DFT results

PET-OMAD-S (machine-learned potential) gives the neutral Ag vacancy (next to 8 Ag and 4 Al) in Ag3Al (C2/c) (supercell size: 32 atoms, chemical potential limit: Ag-rich) a defect formation energy of 0.9 eV.
PBEsol predicts that MnNi3Se3Te (R3m) has a volume of 19 Å³ per atom.
SevenNet-l3i5 (machine-learned potential) predicts that CaGe2NiSn (Fmm2) has a volume of 21 Å³ per atom.
HSE06 gives a (110)-oriented surface of ScY2Zn (P4mm) (9.7 Å thick film) a work function of 3.1 eV.
vdW-DF3-opt2 gives a (100)-oriented surface of rubidium tin trichloride (RbSnCl3) (P2_1/m) (22.0 Å thick film) an electron affinity of 2.8 eV.
PET-OMAD-S (machine-learned potential) gives Mg5RhHg (C2/m) a volume of 20 Å³ per atom.
PET-OMat-S (machine-learned potential) predicts that a (100)-oriented surface of Au2EuGe2 (I4/mmm) (4.4 Å thick film) has a surface energy of 0.7 J/m².
rev-vdW-DF2 predicts that a (010)-oriented surface of GeIrY (Pnma) (4.3 Å thick film) has a density of states within about 0.2 eV of the Fermi level of 0.798 states/eV per atom.
vdW-DF-cx predicts that Cd on the Cu site in AgCu2PS4 (I-42m) (1 in every 8 substituted) (remark: doubtful: it includes the strain energy of another functional's geometry) has a substitution energy of 0.8 eV.
PBEsol predicts that a (110)-oriented surface of PbSr3Te4 (P4/mmm) (13.1 Å thick film) has a surface energy of 0.3 J/m².
optB88-vdW predicts that Ge2NY4 (I4/mmm) (remark: doubtful: it includes the strain energy of another functional's geometry) has an energy of formation of -1.1 eV per atom.
r²SCAN predicts that a (010)-oriented surface of Pb4SSeTe2 (C2/m) (6.6 Å thick film) has a mean distance to the nearest neighbour of 2.912 Å, a distance between the film's outermost nuclei of 4.765 Å and a shortest distance between two atoms of 2.665 Å.